Computed values

compound, system, functional, remark, result
the reaction AlH(hfac)* → Al(hfac)* + H* on Ru(0001), hfac: hexafluoroacetylacetonate, harmonic transition-state theory on optB88-vdW//rev-vdW-DF2, the same calculation in rev-vdW-DF2 missed its lab check on barriers, "log10 of the forward rate constant in s⁻¹ at 200 °C 12.5; log10 of the forward rate constant in s⁻¹ at 300 °C 12.6; log10 of the forward rate constant in s⁻¹ at 400 °C 12.7; lg(k_rev/s⁻¹) at 300 °C, site-normalised, unit coverages 10.8"
MoBr4* + SiI3* → MoBr3* + SiBrI3* step on the (110) surface of Mo3Si with Si termination, -, harmonic transition-state theory on optB88-vdW//rev-vdW-DF2, the same calculation in rev-vdW-DF2 missed its lab check on barriers, "log10(kf/s⁻¹) at 200 °C, per site at unit coverages 1.9; log10(kf/s⁻¹) at 300 °C, per site at unit coverages 3.8; log10(kf/s⁻¹) at 400 °C, per site at unit coverages 5.1; lg(k_rev/s⁻¹) at 300 °C, site-normalised, unit coverages 2.2"
scission of surface-bound CH2C(C)O into surface-bound CH2CO and a carbon adatom on Rh(111), -, harmonic transition-state theory on RPBE//rev-vdW-DF2, -, "log10 of the forward rate constant in s⁻¹ at 200 °C 10.1; log10 of the forward rate constant in s⁻¹ at 300 °C 10.8; log10 of the forward rate constant in s⁻¹ at 400 °C 11.2; lg(k_rev/s⁻¹) at 300 °C, site-normalised, unit coverages 7.7"
BHN(CH3)2(a) → BN(CH3)2(a) + H(a) on the Mo(111) facet, -, harmonic transition-state theory on optB88-vdW//rev-vdW-DF2, the same calculation in rev-vdW-DF2 missed its lab check on barriers, "log10 of the forward rate constant in s⁻¹ at 200 °C 11.3; log10 of the forward rate constant in s⁻¹ at 300 °C 11.7; log10 of the forward rate constant in s⁻¹ at 400 °C 11.9; lg(k_rev/s⁻¹) at 300 °C, site-normalised, unit coverages 9.8"
the reaction CH3NC(CH2)NCH3* → CH3NCNCH3* + CH2* on Si-terminated CoSi2(111), -, harmonic transition-state theory on RPBE//rev-vdW-DF2, "no saddle, as the path falls straight to the products", "log10 of the forward rate constant in s⁻¹ at 200 °C 4.6; log10 of the forward rate constant in s⁻¹ at 300 °C 6.4; log10 of the forward rate constant in s⁻¹ at 400 °C 7.6; lg(k_rev/s⁻¹) at 300 °C, site-normalised, unit coverages 2.9"
CH3N(C)CHCH(ads) → CH3N(C)CHC(ads) + H(ads) on CoAl(110) with mixed Al/Co termination, -, harmonic transition-state theory on r2SCAN+rVV10//rev-vdW-DF2, the same calculation in rev-vdW-DF2 missed its lab check on barriers; the energy of spin polarization is rev-vdW-DF2's; the program warned about an electronic state; the slab's lower magnetic state isn't used, "log10 of the forward rate constant in s⁻¹ at 200 °C 11.2; log10 of the forward rate constant in s⁻¹ at 300 °C 11.6; log10 of the forward rate constant in s⁻¹ at 400 °C 11.9; lg(k_rev/s⁻¹) at 300 °C, site-normalised, unit coverages 7.2"
elementary step cyclo[CCHCH(O)CH2CH2CH]* + O* -> cyclo[CCCH2CH2CH(O)CH]* + OH* on the W(110) surface, -, harmonic transition-state theory on r2SCAN+rVV10//rev-vdW-DF2, the same calculation in rev-vdW-DF2 missed its lab check on barriers, "log10(kf/s⁻¹) at 200 °C, per site at unit coverages 1.8; log10(kf/s⁻¹) at 300 °C, per site at unit coverages 3.9; log10(kf/s⁻¹) at 400 °C, per site at unit coverages 5.3; lg(k_rev/s⁻¹) at 300 °C, site-normalised, unit coverages 6.7"
elementary step MoNF2* → MoNF* + F* on β-Mo2N(001) (Mo/N termination), -, harmonic transition-state theory on rev-vdW-DF2, this method missed its lab check on barriers, "log10 of the forward rate constant in s⁻¹ at 200 °C 7.3; log10 of the forward rate constant in s⁻¹ at 300 °C 8.4; log10 of the forward rate constant in s⁻¹ at 400 °C 9.1; lg(k_rev/s⁻¹) at 300 °C, site-normalised, unit coverages 7.4"
SiH3I(ads) → SiH3(ads) + I(ads) on Si-terminated IrSi(011) (axes b < a < c), -, harmonic transition-state theory on optB88-vdW//rev-vdW-DF2, the same calculation in rev-vdW-DF2 missed its lab check on barriers; the saddle has no imaginary mode on a rigid slab; it probably has a faster way to split; the saddle is mainly another motion than the bond's breaking, "log10 of the forward rate constant in s⁻¹ at 200 °C 11.7; log10 of the forward rate constant in s⁻¹ at 300 °C 11.8; log10 of the forward rate constant in s⁻¹ at 400 °C 11.9; lg(k_rev/s⁻¹) at 300 °C, site-normalised, unit coverages -0.4; reactive sticking coefficient at 300 °C (log10) 0.0"
reaction Ir(EtCp)(cod)* + O* → Ir(cod)* + cyclo[C(CH2CH3)(O)CHCHCHCH]* on Ir(111) precovered with 5.0 O per nm², "1.61 nm² cell, cod: 1,5-cyclooctadiene", harmonic transition-state theory on RPBE//rev-vdW-DF2, "only an estimate, as no saddle converged; may be too fast, as any rise to the separated fragments isn't counted; DFT didn't follow the whole path", "log10(kf/s⁻¹) at 200 °C, per site at unit coverages -11.6; log10(kf/s⁻¹) at 300 °C, per site at unit coverages -7.3; log10(kf/s⁻¹) at 400 °C, per site at unit coverages -4.3"
scission of CH2CNH* into CH2CN* and H* on the (100) face of the δ phase of Ni2Si terminated by Ni (axes b < a < c), -, harmonic transition-state theory on RPBE//rev-vdW-DF2, -, "log10 of the forward rate constant in s⁻¹ at 200 °C 4.5; log10 of the forward rate constant in s⁻¹ at 300 °C 6.2; log10 of the forward rate constant in s⁻¹ at 400 °C 7.4; lg(k_rev/s⁻¹) at 300 °C, site-normalised, unit coverages 4.2; reactive sticking coefficient at 300 °C (log10) -1.6"
Al(CH3)2Cl* → Al(CH3)Cl* + CH3* on Al-terminated RuAl(100), -, harmonic transition-state theory on RPBE//rev-vdW-DF2, -, "log10 of the forward rate constant in s⁻¹ at 200 °C 4.9; log10 of the forward rate constant in s⁻¹ at 300 °C 6.4; log10 of the forward rate constant in s⁻¹ at 400 °C 7.4; lg(k_rev/s⁻¹) at 300 °C, site-normalised, unit coverages 6.8; reactive sticking coefficient at 300 °C (log10) -5.0"